Calculated properties

At the HSE level, the (010) surface of YScFe2CGe2 (space group Cm) (5.8 Å film) (remark: doubtful) shows a work function of 4.1 eV. According to r²SCAN, the (010) surface of Cu2SiS3 (space group Fdd2) (5.5 Å film) has an ionization potential of 5.5 eV. At the GGA-PBEsol level, Sn3Se4 (space group R-3m) shows a density of states within about 0.2 eV of the Fermi level of 0.466 states/eV per atom. According to GGA-PBEsol, the zircon-type ytterbium orthovanadate(1 0 0) surface (7.0 Å thick) has a surface energy of 0.6 J/m².